Compound; Symmetry; Case; Functional; Remark; Result
Ag3Cd; Pm-3m; fixed Ag3In cell; PBEsol+SOC; without LO-TO splitting; highest optical phonon frequency at Γ 153 1/cm
AlBN2; Pmc21; 2 GPa; DFT-PBEsol; -; atomic volume 8.0 Å³/atom
LaCu4In; F-43m; -; DFT (LDA); -; formation energy -0.22 eV/atom
ZrWNb2; Fm-3m; -; DFT-PBEsol; -; "density of electronic states g(E) within roughly 0.2 eV on either side of the Fermi level 1.357 states/eV per atom; average electron speed at the Fermi level 4.955 10⁵ m/s; Voigt–Reuss–Hill shear modulus 40.50 GPa; Hill-averaged Young's modulus 113.2 GPa; C11 263.1 GPa; C12 143.0 GPa"